Simulation summary

Crystal	Symmetry	Case	Method	Remark	Result	lab value
intermetallic Cu2Au2Ag	No. 15	-	GGA-PBEsol	-	minimum optical phonon frequency ω_min at the Γ point (imaginary modes negative) 38.32 1/cm	-
platinum	No. 229	-	GGA-PBEsol	-	calculated density 21.31 g/cm³; mean nearest-neighbor separation 2.703 Å; unit-cell parameter a 3.121 Å; minimum distance from Pt to any other atom 2.703 Å	Pt (Fm-3m): density 21.45 g/cm³ (pure)
Cu2In2Te3S	C2	-	PET-OMAD-S (machine-learned potential)	-	B0 53 GPa	-
ordered PtSi0.75Ge0.25	No. 6	-	DFT-LDA	doubtful: it includes the strain energy of another functional's geometry	E_f -0.7 eV/atom	-
intermetallic Ir3In	No. 221	at the lattice parameters of Pt3In	sX-LDA	-	mean density of states in a window of roughly ±0.2 eV centred on EF 0.655 states/eV per atom	-
intermetallic SrMgIn4Pd2	No. 71	-	GGA-PBEsol	-	B0 64 GPa	-
zirconium palladium phosphide (ZrPd2P2)	No. 164	-	r2SCAN+rVV10	-	mean atomic volume 16 Å^3/atom	-
strontium hafnate	No. 12	-	GGA-PBEsol	-	ε(0) 13	SrHfO3 (Pnma): static permittivity 19 (approximate value)
MgCd2Zn2Te5	R3m	-	PET-OMat-S (machine-learned potential)	-	mean atomic volume 33 Å^3/atom	-
ZnGeTeO6	No. 149	-	r²SCAN	-	me* 0.28 m_e	-
Ga3GeCN3	No. 6	at 3 GPa	r2SCAN+D3(BJ)-ATM	without LO-TO splitting	maximum zone-center phonon frequency (no LO-TO splitting) 773 1/cm	-
MgCdSi2As4	I-4	+2.4% uniaxial strain along [110], other dimensions held	PBE0-1/3	-	computed direct band gap 2.837 eV	-